[r2SCAN] a-InGaZnO (In:Ga:Zn = 1:3:6), Zn atom (neighbours O at 1.93, 1.98, 2.01 and 2.33 Å; nearest metal Zn at 2.73 Å; 3.74 Å from the defect) at an O vacancy (charge +1; the missing O was bonded to 2 Ga and 1 Zn; nearest metals Ga at 1.7 Å, Zn at 2.6 Å, Zn at 3.1 Å, Ga at 3.2 Å and Zn at 3.5 Å) (remark: a learned potential made the glass; this form is never the stable one in HSE06): s-orbital spin population in the atom's PAW sphere = 0.003 electrons, p spin population ρp inside the atom's PAW sphere = 0.000 electrons, d-orbital spin population in the atom's PAW sphere = 0.000 electrons
[r2SCAN] one added water molecule (whole or as two hydroxyls) in amorphous Ga-Zn oxide (Ga:Zn = 2:1), at a site beside a void where it rests at charge 0 as a whole molecule, with O bonded to Zn at 2.14 Å (remark: a learned potential made the glass; not checked against measurements, and a related check on crystals missed; one site in one model; includes a lasting rearrangement of the glass): reaction energy for dissociation of the molecule into two hydroxyls = 0.06 eV
[r2SCAN] wurtzite AlN with 25% Zn and 25% Ti on the cation sublattice, no applied stress, one quasirandom Al₂₄Zn₁₂Ti₁₂N₄₈ supercell, single-domain homogeneous reversal by way of the h-BN-type structure (remark: the same calculation in r2SCAN+rVV10 missed its lab check; real films switch at far lower fields): intrinsic coercive field from the maximum slope of the switching path, forward = 17.0 MV/cm, ideal coercive field from the steepest point of the switching energy profile, backward = 16.2 MV/cm
[r²SCAN-D4//ωB97X-D3(BJ)] reactant complex of the gas-phase oxidative addition Ir(EtCp) + CH3CH2I → Ir(C2H5)(EtCp)I, triplet spin state (remark: not checked against measurements; strong spin-orbit coupling is left out): H(298 K) − ΣH(free reactants, 298 K) = -149.6 kJ mol⁻¹
[scalar-relativistic Hartree-Fock] isolated Te⁰–Au⁰ atom pair, lowest electronic state found, unrestricted calculation (remark: unlike r2SCAN's): number of unpaired electrons (nα − nβ) at r = 0.6 Å = 5
[HSE06] α-quartz silicon dioxide (space group P3₂21), C-on-Si substitution, ground-state structure at each charge state q (remark: the supercell may bias an open shell's anisotropy; not checked against measurements): ΔE_form at ε_vol = -1.5% (hydrostatic), q = +1, EF at VBM = -49 meV, ΔE_form at ε_vol = +1.5% (hydrostatic), q = +1, EF at VBM = 54 meV, change in defect formation energy at -2% biaxial strain in the (001) plane for charge state +1, with the Fermi level at the VBM = -139 meV, change in defect formation energy at +2% biaxial strain in the (001) plane for charge state +1, with the Fermi level at the VBM = 155 meV, strain-induced shift in formation energy for the lowest-energy defect orientation, uniaxial stress along [100], -1% strain, q = +1, EF = E_VBM = -81 meV, strain-induced shift in formation energy for the lowest-energy defect orientation, uniaxial stress along [100], +1% strain, q = +1, EF = E_VBM = 12 meV
[transition-state theory on rev-vdW-DF2//r²SCAN+rVV10] bare (110) face of molybdenum, reaction Mo(NMe2)4 → Mo(NMe2)3* + NMe2* (Mo(NMe2)4 = tetrakis(dimethylamido)molybdenum) at a full inhibitor layer of acetylacetone (enol) (bound by Hacac → C5H7O2* + ½ H2; 3.3 per nm²), supercell area 1.54 nm², p_gas = 10 Pa (remark: not checked against measurements; from a constrained structure, not a true saddle; the inhibitors move aside, over an unknown barrier; with estimated vibrations): log10[k(250 °C)/s⁻¹] for the adsorbed precursor state reacting = -39.5
[B2GP-PLYP-D3(BJ)//ωB97X-D3(BJ)] gas-phase ion-pair formation e⁻ + Ru(acac)(CO) → Ru(CO)⁺ + acac⁻ + e⁻, acac: acetylacetonato (remark: not checked against measurements): thermochemical threshold Eth(0 K) = 8.77 eV